r²SCAN+SOC gives MnRhGeO₆ (P4₂nm, no. 102) a magneto-crystalline anisotropy energy density K_MCA of -0.25 MJ/m³, a MCA energy of -0.14 meV per magnetic atom and a spin magnetization μ₀M of 0.27 T.

DFT (r2SCAN) predicts that Ba₃Pd₂Ag (R3̄c, no. 167) has a number of 5p electrons per barium atom in filled states of 6.0, an occupied Ba 5p band center relative to the Fermi level of -14.32 eV, a number of 4d electrons per palladium atom in filled states of 9.6, an occupied Pd 4d band center relative to the Fermi level of -2.77 eV, a number of 4d electrons per silver atom in filled states of 9.9 and an occupied Ag 4d band center relative to the Fermi level of -5.18 eV.

r²SCAN+rVV10 predicts that C₁₅H₁₂Cl₂N₂ (P1̄, no. 2) has a hole effective mass at 27° from the normal to the bc plane of 3.9 m_e, an effective mass of holes at an angle of 2° to [101] of 6.6 m_e and an effective mass of holes at 2° to the ac-plane normal of 49 m_e.

r²SCAN+U gives Ba₄Ta₃VO₁₂ (Im3̄m, no. 229) a rigidity modulus of 99.6 GPa, a Young's modulus (Y) of 248 GPa, a Poisson's ratio (μ) of 0.25, a D_calc of 8.10 g/cm^3, a bulk modulus (K) of 163 GPa and a universal anisotropy index A^U of 0.04.

r²SCAN shifted to the HSE06 gap predicts that KCa₂ReN₄ (Pmn2₁, no. 31) has a refractive index at 589 nm for light polarized along a of 2.28, a n (E ∥ b, λ = 589 nm) of 2.28 and an index of refraction for c-polarized light (589 nm) of 2.26.

DFT (r2SCAN) gives YRuIr (Imma, no. 74) a K_0 of 194 GPa.

r²SCAN+rVV10 predicts that CsRbAs (Pmma, no. 51) has a number of 4p electrons per arsenic atom in filled states of 4.4 and an occupied As 4p band center relative to the Fermi level of -1.32 eV.

r²SCAN+rVV10 gives Ca5Si2Te2 (Cmce) an E_f of -1.2 eV/atom.

DFT (r2SCAN) gives ZnZr₄S₈ (R3̄m, no. 166) an avg. Bader charge (Zn) of 1.02 e, an avg. Bader charge (Zr) of 2.07 e and an avg. Bader charge (S) of -1.16 e.

DFT (r2SCAN) predicts that PbPaF₇ (P2₁/m, no. 11) has a m_e* of 44.00 m_e.

DFT (r2SCAN) gives Cu6AuZn2 (C2/m) a (ρλ)_max (worst transport axis) of 8.46 ×10⁻¹⁶ Ω m².

DFT (r2SCAN) gives Ba4Zn5Al (I4mm) a Drude plasma energy ħΩ_p of 1.32 eV, a √⟨v_F²⟩ of 2.33 ×10⁵ m/s, a bulk resistivity × electron mean free path of 72.0 ×10⁻¹⁶ Ω m², an ω_p,min of 1.25 eV, a largest intraband plasma frequency of 1.45 eV and a resistivity scaling figure of merit ρλ for the best axis of 59.5 ×10⁻¹⁶ Ω m².